Computed values

Formula & Space group & System & Functional & Remark & Result \\
\hline
RbYIn$_{2}$Br$_{6}$ & R3, rhombohedral & -1.6% biaxial strain in the (10-10) plane & DFT-PBEsol & - & calculated E$_{g}$^dir 2.971 eV \\
MnFeCoNi & R3m, rhombohedral & +4.5% biaxial strain in the (0001) plane & optPBE-vdW & - & density of states within about 0.2 eV of the Fermi energy 1.432 states/eV per atom; mean Fermi velocity ⟨v$_{F}$⟩ 2.397 10⁵ m/s; spin polarization near the Fermi level -15.51 %; highest spin moment of any atom 2.378 μ_B \\
TaNiGa & P-62m & - & DFT-r2SCAN & - & volume 14.1 Å³/atom \\
LaO$_{2}$ & I4$_{1}$/amd, tetragonal & - & DFT-PBEsol & doubtful: a missing or small moment may come from starting with too little spin, or none & density of states within about 0.2 eV of the Fermi energy 1.421 states/eV per atom; ΔE relative to C2/m 499.3 meV/atom \\
Sn$_{3}$S$_{5}$Se & R3, rhombohedral & - & r²SCAN+rVV10 & - & heat of formation -0.55 eV/atom \\
Pd6CuAuIn2 & P-1 & - & DFT-PBEsol & - & calculated energy band gap 0.00 eV \\
B$_{2}$NP & P3m1, trigonal & - & r²SCAN+rVV10 & - & volume 11.0 Å³/atom \\
Sn$_{3}$Si$_{6}$C & Imm2, orthorhombic & +1% biaxial strain in the (001) plane & r²SCAN+D3(BJ) & doubtful: the k-mesh, or the interpolation on it, may be too coarse & density of states within about 0.2 eV of the Fermi energy 0.133 states/eV per atom \\